Simulation summary

## grain-boundary diffusion of Sc along the Σ11 (113)[1-10] symmetric tilt boundary of fcc Rh
DFT (r2SCAN) results
remark: this method missed its lab check
activation energy for diffusion along [1-10] (including any defect formation energy): 2.42 eV
activation energy for diffusion along [33-2] (including any defect formation energy): 3.15 eV
activation energy in the easiest direction minus the bulk value: -1.09 eV
segregation-corrected activation energy difference, Qgb + E_seg − Q_bulk (easiest direction): -1.33 eV